Calculated properties

- CaMo6Te6 (P-6), neutral Mo self-interstitial, pure-element reservoirs, 26-atom supercell: r²SCAN defect formation energy 3.43 eV
- Sc2SnAs (R-3m), Hf at the Sc position, substitution level 1/14: r²SCAN electronic DOS in a window of about ±0.4 eV centered on the Fermi energy 0.368 states/eV per atom
- Cs2CdPb (Cmcm): EV93 directionally averaged hole effective mass (harmonic mean) 0.855 mₑ
- BeCuS2 (P-4m2): r²SCAN volumetric mass density 3.599 g/cc, mean distance to the closest neighbouring atom 2.140 angstrom, average bond length from Be to its 4 closest atoms 2.103 angstrom, average bond length from Cu to its 4 closest atoms 2.252 angstrom
- Pt3AuZn2 (P4/mmm), neutral vacancy on the Pt sublattice (next to 4 Au, 4 Pt and 4 Zn), pure-element reservoirs, 24-atom supercell: PBEsol defect formation energy 0.92 eV
- BaAgBiTe3 (P2_1/m), (010) slab, 4.5 Å slab: HSE06 electron affinity χ 3.19 eV
- Sr3SiCl2 (C2/m), Te substituting for Cl, 1 in 10: PBEsol energy of substitution 0.87 eV
- Al5N2PAs2 (Imm2): r²SCAN electronic DOS in a window of about ±0.4 eV centered on the Fermi energy 0.026 states/eV per atom